Calculations on an In atom (bonded to 6 O; 3.68 Å from the defect) at interstitial H (charge -1; as a hydroxyl; nearest metals Ga at 2.4 Å, Ga at 2.4 Å, Ga at 2.5 Å, In at 2.7 Å and In at 2.9 Å) in amorphous oxide with a metal composition of In:Ga:Zn = 1:4:1 with LAK on r²SCAN geometries (remark: such values missed their lab check, which had only other elements; a learned potential made the glass; metals trap two of the electrons, and in HSE06 such forms are almost never as stable as charge +1; includes a lasting rearrangement of the glass) yield a ¹¹⁵In NMR quadrupolar coupling parameter C_Q of -80 MHz.
Calculations on the gas-phase dissociation GeBrI3 → GeBrI2 + I with PBE0-D3(BJ)//ωB97X-D3(BJ) (remark: not checked against measurements) yield a D_0 of 2.32 eV.
With r²SCAN + spin-orbit coupling, we obtain for half-Heusler MgPdSb (remark: not checked against measurements) a ρ₀λ figure of merit in the constant-mean-free-path approximation of 11.8 ×10⁻¹⁶ Ω m².
With HSE06 on r²SCAN geometries, we obtain for an O atom (bonded to 2 In and 2 Ga at 1.89 to 2.40 Å) in amorphous oxide with a metal composition of In:Ga:Zn = 2:1:1 (quenched sample no. 1, free of defects) (remark: such values missed their lab check; a learned potential made the glass) a ¹⁷O QCC (C_Q) of 3.66 MHz.
With RPBE//rev-vdW-DF2, we obtain for adsorbed CH3CHCH on Si–Ti-terminated C54-TiSi2(131) (lattice constants ordered a < b < c) (remark: the same calculation in rev-vdW-DF2 missed its lab check) a ΔE_form (ref. CH4(g) and H2(g)) of 2.91 eV.
Calculations on SiMe3Cl adsorbed on amorphous InGaZnO4 with 6.9 OH per nm² (coverage 0.86 per nm², reacted: split into SiC3H9 (on O) and Cl (on In), 1 Si-Cl bond opened) with RPBE-D3//r²SCAN+rVV10 (remark: not checked against measurements; one small patch, and a learned potential made the glass; the surface is metastable, as it has a lower form; other products may be lower) yield a reactive adsorption energy from the gas (negative if exothermic) of -1.52 eV.
With ωB97M-V//ωB97X-D3(BJ), we obtain for dissociative electron ionisation of an isolated NbI2 molecule into NbI⁺, atomic iodine and 2 outgoing electrons (remark: not checked against measurements; includes a large, rough spin-orbit shift) a thermodynamic threshold (T = 0 K) of 10.44 eV.
With r²SCAN with half a core hole, we obtain for an O atom (neighbours Zn at 1.96 Å (which has 4 O), In at 2.08 Å (6 O), In at 2.17 Å (5 O), Zn at 2.31 Å (5 O); 2.68 Å from the defect) at an O vacancy (charge 0; the missing O was bonded to 2 In and 1 Zn; nearest metals In at 1.7 Å, Zn at 1.7 Å, In at 1.8 Å, Zn at 3.4 Å and Zn at 3.5 Å) in amorphous oxide of In and Zn in the atomic ratio 1:1 (convolved with a 1 eV broadening function, energies calibrated on the observed peak of ZnO) (remark: such values missed their lab check; a learned potential made the glass) an O K-edge absorption onset at a cross section of 0.25 Mb of 530.80 eV, an O K-edge XAS intensity-weighted average energy (IWAE, 528–548 eV) of 538.34 eV, an O K-edge NEXAFS peak position (1st of 4) of 532.9 eV, an O K-edge absorption peak energy (2nd of 4 peaks) of 534.6 eV, an energy of the 3rd of 4 peaks in the O K-edge XAS spectrum of 537.9 eV and an O K-edge XANES peak energy (peak 4 of 4) of 542.6 eV.
Calculations on a layer of N adatoms on ScSi(010) with Sc/Si termination (c < a < b setting) (A = 1.16 nm²) with optB88-vdW//rev-vdW-DF2 (remark: not checked against measurements; the surface itself rearranges) yield a mean formation energy per adsorbate at 14.6 per nm², against N2(g) of -1.52 eV and a mean formation energy per adsorbate at 15.5 per nm², against N2(g) of -1.48 eV.
Calculations on the aqueous cleavage of the Si-O bond of Si(CH3)3-OSi(OH)3 (a cluster model of a silylated oxide or low-k film) by NH3 (3 extra explicit H2O, [etchant] = 1 M, direct route, no adduct) with PBE0-D3(BJ)/SMD//B3LYP-D4 (remark: this method missed its lab check) yield a G_rel of the reactant complex (RC) at 25 °C, with the infinitely separated reactants set to zero of 21.1 kJ/mol, a relative free energy of the TS (Si-N formation and Si-O cleavage, separated reactants = 0, 25 °C) of 107.6 kJ/mol and a G(product complex) − G(separated reactants) at 25 °C of 70.0 kJ/mol.
With harmonic transition-state theory on r²SCAN+rVV10//rev-vdW-DF2, we obtain for the step from cyclo[CH(O)CHCHCHCHCH]* and O* (initial state) to cyclo[CCH(O)CHCHCHCH]* and OH* (final state) on the Mo(111) facet (remark: the same calculation in rev-vdW-DF2 missed its lab check on barriers) a log10 of the site-normalized forward rate constant in s⁻¹ at unit coverages, 200 °C of -3.4, a log10 of the site-normalized forward rate constant in s⁻¹ at unit coverages, 300 °C of -0.5, a log10 of the site-normalized forward rate constant in s⁻¹ at unit coverages, 400 °C of 1.6 and a log₁₀(k_−1/s⁻¹), reverse step, per site with θ = 1 for each reacting adsorbate, T = 300 °C of 2.0.
Calculations on a Zn atom (neighbours O at 1.89, 1.91 and 1.98 Å; nearest metal Ga at 2.88 Å; 1.9 Å from the defect) at an O vacancy (charge +1; the missing O was bonded to 1 In, 1 Ga and 1 Zn; nearest metals Ga at 1.7 Å, Zn at 1.9 Å, In at 2.1 Å, Zn at 3.3 Å and In at 3.4 Å) in amorphous oxide with a metal composition of In:Ga:Zn = 2:1:2 with HSE06 on r²SCAN geometries (remark: a learned potential made the glass; this form is never the stable one in HSE06) yield a s-like net spin within the atom's PAW radius of 0.024 electrons, an α minus β p-electron population in the atom's PAW sphere of 0.040 electrons and a n_d↑ − n_d↓ in the atom's PAW sphere of 0.016 electrons.
With transition-state theory on r²SCAN+rVV10, we obtain for the reaction [C4H7O]* + Hf(MeCp)2Me(OMe) → Me* + [C4H7O]Hf(MeCp)2(OMe)* (Hf(MeCp)2Me(OMe) = methoxo(methyl)bis(methylcyclopentadienyl)hafnium) at a full inhibitor layer of butanal (bound by butanal → C4H7O* + ½ H2; 4.0 per nm²), less one molecule per cell, on bare W(110) (1.48 nm² cell, gas at 10 Pa) (remark: not checked against measurements; from a constrained structure, not a true saddle; the product can fall back, so it assumes a further step that takes 1 s; with estimated vibrations) a log10 of net reaction events per site per second at 150 °C, disregarding competing reactions of -4.0, a log10 of net reaction events per site per second at 250 °C, disregarding competing reactions of -5.1 and a log10 of net reaction events per site per second at 350 °C, disregarding competing reactions of -7.0.
With r²SCAN+rVV10, we obtain for a suspended 8-cation-layer-thick TiO2 membrane cut parallel to the (100) plane of anatase (I41/amd) (2 by 1 cell, each surface having taken up 7 HF for every 72 Å²) (remark: not checked against measurements) an average bond length d_avg in cation layer 1 from the surface (mean of both sides of the slab) of 1.919 Å, an average bond length d_avg in cation layer 2 from the surface (mean of both sides of the slab) of 1.941 Å, an average bond length d_avg in cation layer 3 from the surface (mean of both sides of the slab) of 1.945 Å and an average bond length d_avg in cation layer 4 from the surface (mean of both sides of the slab) of 1.945 Å.
With HSE06 ΔSCF on r²SCAN+rVV10 geometries, we obtain for a B atom (bonded to 3 Cl, and to O of the surface) of intact adsorbed BCl3 on bare monoclinic HfO2(-111) (coverage 0.76 per nm²) (remark: its lab check passed, but had no case like this) an E_B(B 1s) (adsorbate-free surface E_vac = 0, calibrated to one experimental line) of 197.87 eV.
Calculations on H at an interstitial site (H_i) in cubic yttrium(III) oxide (#206) (each chemical potential set to the energy per atom of the pure element) with rev-vdW-DF2 with HSE06 band edges (remark: a lower state may be missing; not checked against measurements) yield a formation energy for E_F in the middle of the band gap of 0.23 eV and an equilibrium charge state for a mid-gap Fermi level of 1 e.
Calculations on a random distribution of Ru on the Al sublattice of ruthenium monoaluminide (#221) (c = 11.8/100 per lattice site, or 24% relative to Al sites only) with GGA-PBEsol yield a D_calc of 9.07 g/cm³ and a volumetric strain with respect to the ideal crystal with an equal number of sites (error bar of at least 0.5 percentage points) of 1.0 %.
With TASK on r²SCAN geometries, we obtain for Si3Ge (P-4m2) with Sb on 2.08% of the Ge sites (2.5×10²⁰ cm⁻³) (ordered alloy, periodic array of neutral dopants, at the undoped r2SCAN lattice, no spin-orbit coupling) (remark: the same calculation in HSE06 missed its lab check; the sampled k-points may miss some valleys) a Fermi level position above the VBM of 1.009 eV, a m*_opt (electrons) of 0.442 m0 and an unscreened plasma frequency of 0.886 eV.
Calculations on a single gas-phase pair of neutral B and Fe atoms (head-on impact, CM-frame energies, lowest electronic state obtained) with scalar-relativistic LDA (remark: not checked against measurements) yield a distance of closest approach at 1 eV of 1.183 Å, a distance of closest approach at 3 eV of 1.132 Å, a distance of closest approach at 10 eV of 1.018 Å, a distance of closest approach at 30 eV of 0.864 Å, a distance of closest approach at 100 eV of 0.670 Å and a distance of closest approach at 300 eV of 0.4933 Å.
Calculations on O grain-boundary diffusion in fcc Cu along the Σ5 (310)[001] symmetric tilt boundary with GGA-PBEsol (remark: the same calculation in r2SCAN missed its lab check) yield a Q along [001] (formation + migration) of 0.32 eV, a Q along [1-30] (formation + migration) of 0.71 eV, an activation energy in the easiest direction minus the bulk value of -0.26 eV and an activation enthalpy of s·δ·D_gb relative to volume diffusion, lowest-energy direction of -1.30 eV.
Calculations on the surface reaction cyclo[C(CH(CH3)2)CHCHC(CH2)CHCH](a) → cyclo[C(C(CH3)2)CHCHC(CH2)CHCH](a) + H(a) on the Ru(0001) facet with rev-vdW-DF2 (remark: not checked against measurements) yield a ΔE_rxn (species adsorbed separately) of -0.25 eV.
Calculations on the second intermediate in the aqueous cleavage of the Si-N bond of Si(CH3)(NH2)2-NHSiH3 (a cluster model of SiCN) by acid hydrolysis with H3O⁺ (3 further explicit waters, etchant at 1 mol/L, associative path; at this point: adduct) with B3LYP-D4/C-PCM yield a length of the Si–N bond to the leaving group of 1.742 Å, a length of the new Si-O bond of 1.809 Å and an angle subtended at the central atom by the added group and the leaving group of 91 deg.
With harmonic transition-state theory on optB88-vdW//rev-vdW-DF2, we obtain for the decomposition of adsorbed Ta(cyclo[CCHCHCHCH])(CO)4 to adsorbed Ta(CO)4 and adsorbed cyclo[CCHCHCHCH] on the aluminum-terminated (110) surface of Al3Ta (remark: the same calculation in rev-vdW-DF2 missed its lab check on barriers) a log10 k_fwd (s⁻¹) at 200 °C of 10.0, a log10 k_fwd (s⁻¹) at 300 °C of 10.6, a log10 k_fwd (s⁻¹) at 400 °C of 11.0 and a log₁₀(k_−1/s⁻¹), reverse step, per site with θ = 1 for each reacting adsorbate, T = 300 °C of 10.0.
Calculations on an adlayer of IrCp on Ir(111) (A = 1.61 nm²) with rev-vdW-DF2 (remark: not checked against measurements) yield an adsorbate formation energy averaged over the layer, 4.3 nm⁻², with chemical potentials set by Ir(s), CH4(g) and H2(g) of 5.35 eV.
Calculations on ZrPtAl (#189) (at the r2SCAN equilibrium geometry) with GGA-PBEsol yield an average Fermi velocity of 3.28 ×10⁵ m/s.
Calculations on O on N's site next to a vacancy of N in wurtzite GaN (P63mc) (charge 0, atom: N with 4 Ga at 1.93 to 1.97 Å, 3.2 Å from the defect) with PBEsol ΔSCF on r²SCAN geometries (remark: such values missed their lab check) yield a binding-energy shift of the N 1s photoemission peak from its position in the defect-free material of -0.27 eV.
With DFT-LDA, we obtain for polar orthorhombic (Pca21) HfO2 with Ba on 3.12% of the cation sites and compensating vacancies on 1.56% of the O sites ((111) film at 0% biaxial strain, one quasi-random Hf31BaO63 cell, single domain, axis 1 the long one and 3 along the polarization as counted from fluorite) (remark: not checked against measurements) a stiffness tensor element c11 of 407 GPa, a stiffness tensor element c22 of 379 GPa, a stiffness tensor element c33 of 375 GPa, a stiffness tensor element c23 of 127 GPa, a stiffness tensor element c13 of 127 GPa and a stiffness tensor element c12 of 158 GPa.
Calculations on near-interfacial V_O in an amorphous HfO2/InGaZnO4 bilayer, both layers amorphous (6.3 Å into the amorphous InGaZnO4 from interface 1, total charge +2, reaction: H in the O vacancy + H on a nearby anion → the vacancy + H2) with HISS (remark: one path at one site in one model; the end was held apart, and is no minimum; the H2 is bound to the site; a doubtful saddle; no saddle lies above both ends; not checked against measurements) yield a barrier height for the reverse reaction of 0.00 eV.
With B2GP-PLYP-D3(BJ)//ωB97X-D3(BJ), we obtain for the gas-phase dissociative electron attachment e⁻ + SnH3(NEt2) → SnH3 + NEt2⁻ (remark: not checked against measurements) a thermodynamic threshold (T = 0 K) of 1.91 eV.
Calculations on N2O adsorbed on 4H-SiC(0001), with one OH on each top Si atom (coverage 1.02 per nm², intact) with ωB97M-V//r²SCAN+rVV10 (remark: not checked against measurements; an idealized termination) yield an E_slab+ads − E_slab − E_ads,free of -0.23 eV.
Calculations on the reaction Mg(C5H5)2(g) + H* → MgC5H5* + C5H6(g) (exchange with a surface group; the molecule's C atom bonds to the surface group's H atom, and the rest of the molecule stays on the surface) at a surface N adatom on N-adatom 2×2 surface of AlN(0001), covered with H (surface supercell of 1.00 nm²) with rev-vdW-DF2//r²SCAN+rVV10 (remark: not checked against measurements; a higher saddle may lie on the way; the saddle covers only a later part of the step) yield an E_a (relative to the path's starting point) of 1.10 eV, an energy of the transition state above the separated reactants of 0.52 eV, a reverse barrier from the adsorbed products of 0.59 eV and a ΔE‡_overall, largest rise from any state to a subsequent one, desorption step included of 1.10 eV.
With r²SCAN, we obtain for the extrinsic stacking fault on (0001) in GaAs (P63mc) (remark: not checked against measurements) a planar fault energy of -82.2 mJ/m² and an unrelaxed fault energy of -79.6 mJ/m².